Within r2SCAN+rVV10, the band of the bend of OH bonded to Si (mixed with the Si-O stretch of OH bonded to Si; motion of the slab's own bonds; one mode per cell) at the reacting site after the step O-MoOCl3* + H2S → O-MoOCl2(SH)* + HCl (earlier: MoOCl4 binds at O-H and loses Cl as HCl) on hydroxylated (101) face of α-cristobalite SiO2 with 4.9 OH nm⁻² present as single silanols (A_cell = 1.6 nm²) (remark: such values missed their lab check in r2SCAN+rVV10; the product may have lower forms; less sure, as it couples to atoms that were held) is found to have a harmonic wavenumber of 882 cm-1.
Within r2SCAN+rVV10, a gain peak (mostly the B-H stretch of BH bonded to B and Si) in the infrared difference spectrum (after less before, reacting groups only, field normal to the surface, 20 cm-1 line width) of the step Si-H* + B2H6 → Si-B2H5* + H2 on H/Si(100)-(2×1) at 1 ML coverage (one H on each dimerized Si) (A_cell = 1.2 nm²) (remark: the product may have lower forms) is found to have a harmonic wavenumber of 2610 cm-1.